Computed values

With DFT (PBE), we obtain for cubic PbTiO3 (Pm-3m) a calculated minimum direct band gap of 1.631 eV. Calculations on TiCrC₂ (R-3m, no. 166) (uniaxially strained by +3% along [11-20]) with MACE-MPA-0 (machine-learned potential) yield a total energy per atom referenced to zero strain of 8.619 meV per atom and a uniaxial tensile stress (negative in compression) of 10.24 GPa. Calculations on W₃Cr₃Ga₂ (Pmm2, no. 25) with DFT (PBE) yield a D_calc of 12.48 g/cm³, a nearest-neighbor distance averaged over all atoms of 2.465 angstrom, an a-axis lattice constant of 4.751 angstrom, a b-axis lattice constant of 4.944 angstrom, a unit-cell edge length c of 4.799 angstrom and an average distance from the W site to its 14 nearest neighbors of 2.806 angstrom. Calculations on V₂S₃Se (P-6m2, no. 187) ((0001) plane strained biaxially by +3%) with PBE+D3(BJ) yield an out-of-plane strain ε⊥ for the (0001) orientation of -1.373 %. With DFT (PBE), we obtain for La₂SSe₂ (P-6m2, no. 187) an effective mass of electrons of 0.92 m_0. With DFT (PBEsol), we obtain for Ge₅SiN₈ (Pm, no. 6) ((001) plane strained biaxially by -1.2%) a distance from nitrogen to the furthest atom in its first coordination sphere of 1.867 angstrom and an out-of-plane strain ε⊥ for the (001) orientation of 0.971 %. Calculations on Al₅GaN₆ (P31m, no. 157) with DFT (PBE) yield a c13 of 93.47 GPa, a c33 of 359.9 GPa, a c44 of 106.0 GPa, a VRH Poisson's ratio of 0.244, a calculated Vickers hardness (empirical relation) of 17.72 GPa and a longitudinal acoustic velocity (polycrystalline average) of 9.688 km s⁻¹. Calculations on VZrS₂Se₂ (P-3m1, no. 164) with WC yield a magnetic moment per atom of 0.18 Bohr magnetons per atom.